crystal	space group	case	method	remark	result
Ta2NbWC4	P4mm	(110) surface, thickness t = 8.8 Å	GGA-PBEsol	-	electronic density of states near the Fermi level (within about 0.2 eV) 0.487 states/eV per atom
Sc3NiZn2	Cmmm	(010) surface, thickness t = 20.6 Å	r²SCAN	-	surface energy per unit area 1.46 J m-2
BiTaO4	P-1	Mo substituting for Bi (site 2 of 2), 1 in 4	r²SCAN	doubtful: it includes the strain energy of another functional's geometry	energy of substitution 0.28 eV
CaRuGa2	Pnma	(100) surface, thickness t = 3.7 Å	MACE-MPA-0 (machine-learned potential)	-	surface energy per unit area 1.08 J m-2